Calculated properties

MS2 gives Mn₂N (space group Pnnm, orthorhombic) (+2% biaxial strain in the (001) plane, other dimensions held) a magnetic moment of 1.63 μB/atom.
PBEsol predicts that half-Heusler DyNiSb has a magnetic moment of 1.65 μB/atom.
LDA predicts that VCd₁₂ (space group Im3̄, cubic) has a magnetic moment of 0.17 μB/atom.
r²SCAN predicts that CoNi₁₂Au₃ (space group P4/mmm, tetragonal) has a magnetic moment of 0.64 μB/atom.
LDA+U predicts that GdPdGa (space group P6̄2m, hexagonal) has a magnetic moment of 2.42 μB/atom.
HSE06 gives NbTiMoSe6 (space group P3m1) a magnetic moment of 0.11 μB/atom.
HSE06 predicts that Ti₂AuAl (space group I4/mmm, tetragonal) (on the lattice of Hf2AuAl) has a magnetic moment of 0.54 μB/atom.
r²SCAN gives AmBi (space group R-3m) a magnetic moment of 0.00 μB/atom.
SCAN gives WV₃O₈ (space group P2/m, monoclinic) a magnetic moment of 0.35 μB/atom.
PBEsol+SOC predicts that CoPd₃ (space group P4/nmm, tetragonal) (on the lattice of CoNi3) has a magnetic moment of 0.42 μB/atom. In experiments on unstrained CoPd3 (phase not stated), the saturation moment per atom is 0.84 μB.
HSE06 gives YZrCo₂ (space group P4/mmm, tetragonal) (remark: doubtful) a magnetic moment of 0.34 μB/atom.
LDA gives InMnGaF6 (space group P312) a magnetic moment of 0.56 μB/atom.
WC gives NiAgPd₂Au₂ (space group P3m1, trigonal) a magnetic moment of 0.07 μB/atom.
r²SCAN predicts that MnAgCu2 (space group R-3m) (at 10 GPa) has a magnetic moment of 0.00 μB/atom.
PBEsol gives IrCo₄Ni₂ (space group R3m, rhombohedral) (-1% biaxial strain in the (0001) plane) a magnetic moment of 1.12 μB/atom.
r2SCAN+rVV10 predicts that IrCo₆Pt₅ (space group Cmmm, orthorhombic) has a magnetic moment of 1.27 μB/atom.